Computed values

Q: What does DFT (r2SCAN) give for an O atom (of a hydroxyl; neighbours Ga at 2.02 Å (which has 5 O), Zn at 2.07 Å (4 O), In at 2.48 Å (6 O); H at 0.979 Å; 0.98 Å from the defect) at interstitial H (charge +1; as a hydroxyl; nearest metals Ga at 2.5 Å, Zn at 2.6 Å, In at 2.8 Å, In at 2.8 Å and In at 3.0 Å) in amorphous In-Ga-Zn oxide (In:Ga:Zn = 2:2:1) (remark: such values missed their lab check; a learned potential made the glass)?
A: The C_Q(¹⁷O) is -5.77 MHz and the quadrupole asymmetry parameter η is 0.79.

Q: What does DFT (r2SCAN) give for an O atom (bonded to 3 In and 1 Zn at 2.15 to 2.22 Å) in In-Zn-O in the amorphous phase (In:Zn at. ratio 1:1) (non-defective cell, melt-quench realization 4) (remark: such values missed their lab check; a learned potential made the glass)?
A: The C_Q(¹⁷O) is 1.64 MHz and the quadrupole asymmetry parameter η is 0.39.

Q: What does LAK on r²SCAN geometries give for an O atom (bonded to 3 In and 1 Ga at 1.87 to 2.53 Å) in amorphous mixed oxide of indium, gallium and zinc in the atomic proportions 2:1:1 (non-defective cell, melt-quench realization 2) (remark: such values missed their lab check; a learned potential made the glass)?
A: The C_Q(¹⁷O) is 2.35 MHz.

Task: estimate the LAK on r²SCAN geometries result for an O atom (bonded to 4 In; 3.84 Å from the defect) at interstitial H (charge -1; as H on metal; nearest metals Zn at 1.6 Å, Zn at 1.7 Å, Ga at 3.1 Å, In at 3.3 Å and In at 3.3 Å) in amorphous mixed oxide of indium, gallium and zinc in the atomic proportions 3:1:2 (remark: such values missed their lab check; a learned potential made the glass; usually not the lowest form at this charge; the sign means little, as η is near 1).
Answer: C_Q(¹⁷O) 1.89 MHz

Q: What does HSE06 on r²SCAN geometries give for an O atom (bonded to 1 In, 1 Ga and 2 Zn at 1.85 to 2.36 Å) in amorphous-phase InGaZnO$_4$ (non-defective cell, melt-quench realization 4) (remark: such values missed their lab check; a learned potential made the glass)?
A: The C_Q(¹⁷O) is -3.32 MHz.

Q: What does HSE06 on r²SCAN geometries give for an O atom (neighbours Zn at 1.90 Å (which has 3 O), Ga at 1.93 Å (4 O), Zn at 1.95 Å (4 O), Zn at 2.21 Å (4 O); 2.63 Å from the defect) at an O vacancy holding one H (charge +1; as H on metal; the missing O was bonded to 1 Ga and 3 Zn; nearest metals Ga at 1.7 Å, Zn at 2.1 Å, Zn at 2.4 Å, Zn at 2.8 Å and Zn at 3.3 Å) in amorphous mixed oxide of indium, gallium and zinc in the atomic proportions 1:3:6 (remark: such values missed their lab check; a learned potential made the glass)?
A: The C_Q(¹⁷O) is 3.93 MHz and the quadrupole asymmetry parameter η is 0.37.

Q: What does DFT (r2SCAN) give for an O atom (bonded to 1 In and 2 Ga; 3.98 Å from the defect) at interstitial H (charge -1; as a hydroxyl; nearest metals Ga at 2.4 Å, Ga at 2.5 Å, Ga at 2.5 Å, Ga at 2.8 Å and In at 2.9 Å) in amorphous In-Ga oxide (In:Ga = 1:1) (remark: such values missed their lab check; a learned potential made the glass; it may ionize in a larger cell; metals trap two of the electrons, and in HSE06 such forms are almost never as stable as charge +1; includes a lasting rearrangement of the glass)?
A: The C_Q(¹⁷O) is 2.92 MHz and the quadrupole asymmetry parameter η is 0.45.

Q: What does HSE06 on r²SCAN geometries give for an O atom (bonded to 1 In, 1 Ga and 1 Zn; 2.94 Å from the defect) at interstitial H (charge -1; as H on metal; nearest metals Zn at 1.7 Å, In at 1.9 Å, Zn at 2.7 Å, Ga at 2.9 Å and Zn at 3.4 Å) in amorphous mixed oxide of indium, gallium and zinc in the atomic proportions 1:1:2 (remark: such values missed their lab check; a learned potential made the glass; usually not the lowest form at this charge; includes a lasting rearrangement of the glass; the sign means little, as η is near 1)?
A: The C_Q(¹⁷O) is -3.52 MHz.